ordered Sn₀.₂₅Ge₀.₅Si₀.₂₅O₂ [#10] was studied in DFT (PBEsol) (remark: doubtful: the cell and its end members may not have kept one structure), where its E_mix (ref. Ge₃SiO₈ and Sn₃SiO₈, both P2/m) equals 30.51 meV atom⁻¹.